DFT results

According to PBEsol, Li₃Sb(110) surface (Fm3̄m, no. 225) (9.2 Å slab) has a specific surface energy of 0.60 J m-2.
At the PBEsol level, NaLiAl₂O₄(010) surface (C2/m, no. 12) (5.7 Å slab) shows a specific surface energy of 1.55 J m-2.